Simulation summary

Crystal; Space group; Case; Functional; Remark; ²⁹Si a_iso [MHz]; ²⁹Si anisotropic HFCC A_aniso (A∥ = A_iso + 2A_aniso) [MHz]
gallium arsenide (GaAs); -; silicon-vacancy pair (Si_Ga–V_As), charge +1, spin 1/2, about Cs symmetry, nucleus: Si with 3 As at 2.39 Å, part of the defect and with the most spin; HSE; "this charge is never the stable one; the isotropic part lacks core polarization"; -544; -43.8
β-Si3N4; -; boron-germanium pair (B_Si–Ge_Si), charge 0, spin 1/2, about Cs symmetry, nucleus: Si with 4 N at 1.73 to 1.76 Å, 3.22 Å from the atom with the most spin, mean of 2 alike; PBEsol on HSE06 geometries; the isotropic part lacks core polarization; 4.75; -0.43
Si; -; selenium-tin pair (Se_Si–Sn_Si), charge +1, spin 1/2, about C3v symmetry, nucleus: Si with 3 Si at 2.34 Å and 1 Se at 2.51 Å, with the most spin, mean of 3 alike; HSE; "probably depends on the cell's size; the isotropic part lacks core polarization"; -25.4; -13.7
4H-SiC; P63mc; As on Si's site next to Cl on C's site, 4H polytype, charge +1, spin 1/2, on the hexagonal site of C and the hexagonal site of Si, about Cs symmetry, nucleus: Si with 3 C at 1.83 Å and 1 Cl at 2.45 Å, with the most spin; DD-PBE0 on HSE06 geometries; the isotropic part lacks core polarization; -88.6; -41.0
HfSiO4; I41/amd; Mn on Hf's site, charge -2, spin 5/2, about D2d symmetry, nucleus: Si with 4 O at 1.60 to 1.64 Å, 3.61 Å from the atom with the most spin, mean of 4 alike; r2SCAN on HSE06 geometries; the isotropic part lacks core polarization; -2.57; -0.40
α-quartz SiO2; -; aluminum-gallium pair (Al_Si–Ga_Si), charge -1, spin 1/2, about C1 symmetry, nucleus: Si with 4 O at 1.58 to 1.62 Å, 3.4 Å from the atom with the most spin; r2SCAN on HSE06 geometries; the isotropic part lacks core polarization; 1.64; -0.37
zincblende Si0.5Ge0.5; -; palladium replacing silicon, an ordered alloy, charge +1, spin 1/2, about C3v symmetry, nucleus: Si with 4 Ge at 2.40 Å, 5.99 Å from the atom with the most spin, mean of 3 alike; PBEsol on HSE06 geometries; "sensitive to the k-mesh; the isotropic part lacks core polarization"; -8.31; -1.93
theta-Al2O3; -; nitrogen-silicon pair (N_O–Si_Al), charge +1, spin 1/2, on the Al site with 4 O at a mean 1.77 Å and the O site with 3 Al at a mean 1.79 Å, about C1 symmetry, nucleus: Si with 3 O at 1.64 to 1.67 Å and 1 N at 1.72 Å, part of the defect, 1.72 Å from the atom with the most spin; HSE; the isotropic part lacks core polarization; 36.6; 0.56